{"formula": "orthorhombic AgNi2GaF8(100)", "sg": "#65", "case": "10.0 Å thin film", "xc": "HSE", "ionization potential [eV]": 6.98}
{"formula": "orthorhombic Hf6FeNi", "sg": "#69", "xc": "PBEsol+DMFT", "largest lasting moment of a d shell in the paramagnet [μB]": 0.358, "largest instantaneous moment of a d shell [μB]": 1.708, "mass enhancement of the quasiparticles": 1.146}